DFT results

According to r2SCAN+rVV10, La6Bi2As3Te in C2/m has a mean Bader basin volume (La) of 24.0 Å³, a mean Bader basin volume (Bi) of 44.9 Å³, a mean Bader basin volume (As) of 36.9 Å³ and a mean Bader basin volume (Te) of 42.8 Å³.
According to r2SCAN, Ag2In2GeS6 in Cc has a mean Bader basin volume (Ag) of 21.9 Å³, a mean Bader basin volume (In) of 18.2 Å³, a mean Bader basin volume (Ge) of 12.1 Å³ and a mean Bader basin volume (S) of 27.9 Å³.